Formula, Space group, System, Method, Remark, Result
W2Pt3Pd, Pmm2, "(110) surface, 4.5 Å film", DFT (r2SCAN), -, work function φ 5.1 eV
trigonal Ga3AlP3Sb, P3m1, "Ni_Ga center (site 2 of 6), 1 in 18", DFT (PBEsol), doubtful: the cell isn't fully relaxed, total magnetic moment per cell 0.254 μ_B; maximum site-projected spin moment 0.106 μ_B
monoclinic RhPd3Ge4, Pm, "neutral Pd_i center, 32-atom cell, from the pure elements", rev-vdW-DF2, doubtful: it includes the strain energy of another functional's geometry, energy of formation 1.6 eV
BaYCuSe3, P21/m, -, RS-DDH, -, calculated bandgap energy 1.5 eV
Cs4TeHI, I4mm, "(100) surface, 14.1 Å film", HSEsol, -, valence band maximum below the vacuum level 3.1 eV
ScRu4Sn6, I-42m, "(001) surface, 14.6 Å film", DFT (PBEsol), -, surface energy γ 1.6 J m-2
MgBiS2Br, -, "(100) surface slab, about 13 Å thick (on the ordered crystal's own axes), with Sb for the outermost Bi", HISS, -, EA 4.2 eV
Sr2Au3ZnGa4, P-4m2, "neutral Au-on-Zn antisite, 40-atom cell", r2SCAN+rVV10+SOC, -, density of electronic states g(E) within roughly 0.4 eV on either side of the Fermi level 0.422 states/eV per atom